Simulation summary

- RaAu2(SO4)4 in C2/m: r²SCAN volume 17.1 Å3/atom
- SnGeOF₂ in C2/m: r²SCAN+rVV10 volume 17.0 Å3/atom